Simulation summary

Mn2GaSi (Immm); r²SCAN (remark: doubtful); cell volume per atom: 12.6 Å^3/atom
CuGeAs₂ (I-42d); r²SCAN; cell volume per atom: 21.2 Å^3/atom
Cu₂TeBr₆ (R-3), -1.2% uniaxial strain along [1-100]; optPBE-vdW; cell volume per atom: 29.8 Å^3/atom
Rb2SO2F4 (I4/mmm); r²SCAN+D3(BJ); cell volume per atom: 16.2 Å^3/atom
KIBr₂ (R-3m); PBEsol+D4; cell volume per atom: 33.6 Å^3/atom
GaInNAs (Pm); PET-OMat-S (machine-learned potential); cell volume per atom: 19.7 Å^3/atom
Sn₂SiN₄ (P2₁/m); r²SCAN; cell volume per atom: 14.4 Å^3/atom
CoRhYP₂ (I-4m2); SevenNet-0 (machine-learned potential) (remark: not the ground state); cell volume per atom: 14.8 Å^3/atom